DFT results

Pd16CdSi15 [Cm] by r2SCAN → volume 15.0 A^3/atom